First-principles data

Dy₄P₃ in R3̄m, No. 166 / r2SCAN / resistivity at 300 K of a square wire 8 nm wide in r2SCAN, with any correction for spin-orbit coupling 48.4 μΩ cm / Drude lifetime of the electrons at 300 K in r2SCAN, with any correction for spin-orbit coupling 26.3 fs / phonon-limited resistivity at 77 K by Ziman's formula in r2SCAN, with any correction for spin-orbit coupling 4.82 μΩ cm / plasma energy in r2SCAN 2.56 eV / rise of the phonon-limited resistivity with temperature at 300 K in r2SCAN, with any correction for spin-orbit coupling 0.364 % per K / ratio of the highest to the lowest resistivity by direction in r2SCAN, with any correction for spin-orbit coupling 6.57
Ti4CO in I41md / r2SCAN / resistivity at 300 K of a square wire 8 nm wide in r2SCAN, with any correction for spin-orbit coupling 33.1 μΩ cm / Drude lifetime of the electrons at 300 K in r2SCAN, with any correction for spin-orbit coupling 17.7 fs / phonon-limited resistivity at 77 K by Ziman's formula in r2SCAN, with any correction for spin-orbit coupling 2.73 μΩ cm / plasma energy in r2SCAN 2.72 eV / rise of the phonon-limited resistivity with temperature at 300 K in r2SCAN, with any correction for spin-orbit coupling 0.444 % per K / ratio of the highest to the lowest resistivity by direction in r2SCAN, with any correction for spin-orbit coupling 2.32